Simulation summary

| Crystal | Case | Theory | Remark | Result |
|---|---|---|---|---|
| amorphous In-Ga-Zn oxide (In:Ga:Zn = 2:3:1) | In atom (bonded to 5 O; 3.42 Å from the defect) at an O vacancy holding two H (charge +2; as one H on metal and a hydroxyl; the missing O was bonded to 1 In and 2 Ga; nearest metals Ga at 1.9 Å, In at 2.1 Å, Ga at 2.5 Å, In at 3.1 Å and Ga at 3.5 Å) | r2SCAN meta-GGA | such values missed their lab check, which had only other elements; a learned potential made the glass | ¹¹⁵In C_Q 176 MHz; EFG asymmetry parameter η 0.65 |
| O-covered Nb(110) at a coverage of 6.5 O atoms/nm², starting from the clean surface | lateral cell area of 0.92 nm² | r2SCAN+rVV10 | from a provisional projection | mean ICOHP per O–Nb bond, added O with 3 Nb neighbours -4.42 eV; ICOBI bond index of the O–Nb bonds, averaged over added O with Nb coordination number 3 0.59 |